Simulation summary

1. La2Ni3Ir (space group R-3m): r2SCAN meta-GGA lanthanum 5d occupation number per atom 2.5, occupied La 5d band centre relative to EF -2.91 eV, lanthanum 4f occupation number per atom 0.3, occupied La 4f band centre relative to EF -2.03 eV, nickel 3d occupation number per atom 8.8, occupied Ni 3d band centre relative to EF -1.82 eV
2. monoclinic In4Ga3Sn2 (space group C2/c): r2SCAN meta-GGA indium 5s occupation number per atom 1.3, occupied In 5s band centre relative to EF -4.73 eV, indium 5p occupation number per atom 1.7, occupied In 5p band centre relative to EF -3.65 eV, gallium 4s occupation number per atom 1.3, occupied Ga 4s band centre relative to EF -5.52 eV